DFT results

HSE06 hybrid DFT predicts that ZnTe (space group P6422) has a calculated widest band gap in the vicinity of the Fermi level of 1.331 eV and a calculated HOMO-LUMO energy gap ΔE_HL of 1.331 eV. In experiments on ZnTe (F-43m), the band gap is 2.26 eV (bulk).

OFR2 gives Pd2SnSe3 (space group P-3m1) (remark: doubtful: it includes the strain energy of another functional's geometry) an E_f of -0.39 eV per atom.

HSE06 hybrid DFT predicts that a neutral Mg antisite on the In site (Mg_In) in Mg2NbIn (space group P4/mmm) (32-atom cell) has a near-Fermi-level density of states (DOS, window half-width ≈ 0.4 eV) of 0.310 states/eV per atom.

optB86b-vdW predicts that the neutral Ga vacancy (V_Ga) in Ti6CuGa2 (space group P-62m) (27-atom cell) has a near-Fermi-level density of states (DOS, window half-width ≈ 0.4 eV) of 1.468 states/eV per atom.

r2SCAN+D3(BJ)-ATM gives the (010) surface of double perovskite Ca2ScOsO6 (5.6 Å film) (remark: not the ground state) an ionisation energy of 4.63 eV.

vdW-DF3-opt1 predicts that Y3CuZnAg (space group I4/mmm) has a near-Fermi-level density of states (DOS, window half-width ≈ 0.4 eV) of 0.858 states/eV per atom.

DFT-LDA predicts that the (001) surface of Ta2Mo (space group P4/nmm) (9.8 Å film) (remark: doubtful: it includes the strain energy of another functional's geometry) has a surface energy σ of 3.56 J m⁻².

HSE06 hybrid DFT gives the (11-20) surface of LaYCu2O4 (space group P-3m1) (7.3 Å film) a surface energy σ of 0.76 J m⁻².

r2SCAN meta-GGA predicts that neutral interstitial Se (Se_i) in In3SbSe2 (space group I4/mmm) (30-atom cell, from the pure elements) (remark: doubtful) has a defect formation enthalpy ΔH_f of 1.54 eV.

GGA-PBEsol gives CaNiCN (space group P4/nmm) (remark: without LO-TO splitting) a maximum zone-center phonon frequency (no LO-TO splitting) of 1351 cm⁻¹.

MACE-MPA-0 (machine-learned potential) predicts that Pd2NiSn4 (space group R-3m) has a bulk modulus B of 84 GPa.

r2SCAN+rVV10 predicts that a sheet of ZrMoTe4 (space group Cm) (2 layers) (remark: doubtful: the average over energy may be far from the value at the Fermi level itself, and can even change the other way) has a near-Fermi-level density of states (DOS, window half-width ≈ 0.2 eV) of 0.524 states/eV per atom.

HSE06 hybrid DFT predicts that the (110) surface of BeSnSb2 (space group I-42d) (10.7 Å film) has a calculated minimum direct band gap of 0.690 eV.

PET-OMat-S (machine-learned potential) predicts that CaZnPtGe2 (space group I-4m2) (remark: without LO-TO splitting) has a maximum zone-center phonon frequency (no LO-TO splitting) of 231 cm⁻¹.

HSE03 predicts that Mg4SnSe3Te2 (space group Cm) has a calculated band gap E_g of 0.69 eV.

HSE06 hybrid DFT gives the (100) surface of LaBS3 (space group P2_1/m) (20.1 Å film) an ionisation energy of 6.12 eV.

r2SCAN meta-GGA predicts that the (110) surface of Rh2ZnGe (space group Fm-3m) (8.4 Å film) has a surface energy σ of 1.30 J m⁻².

r2SCAN+SOC predicts that a Ge-for-Ni substitution (Ge_Ni) in CuAl2-type Ta2Ni (12.5% Ge) has a near-Fermi-level density of states (DOS, window half-width ≈ 0.4 eV) of 0.793 states/eV per atom.

GGA-PBEsol predicts that HfZr3Sb2As2 (space group P3m1) has a near-Fermi-level density of states (DOS, window half-width ≈ 0.4 eV) of 0.305 states/eV per atom.

TM predicts that Cl substituting for N in theta-TaN (space group P-6m2) (1 in 18) has a near-Fermi-level density of states (DOS, window half-width ≈ 0.4 eV) of 0.161 states/eV per atom.

r2SCAN meta-GGA gives Nb2W2S7Te (space group P3m1) a near-Fermi-level density of states (DOS, window half-width ≈ 0.4 eV) of 0.430 states/eV per atom.

EAM (force field) gives the (0001) surface of Ta2WCo9 (space group P-3m1) (18.6 Å film) a surface energy σ of 2.10 J m⁻².

r2SCAN+rVV10 gives a Pt-for-Pd substitution (Pt_Pd) in Y3PdAg2 (space group P4/mmm) (1 in 4) a substitution energy of -0.87 eV.

GW (G₀W₀@r2SCAN) gives a Bi-for-As substitution (Bi_As) (site 2 of 3) in Ga4Al2PAs5 (space group R3) (1 in 20) a calculated widest band gap in the vicinity of the Fermi level of 1.614 eV and a calculated HOMO-LUMO energy gap ΔE_HL of 1.614 eV.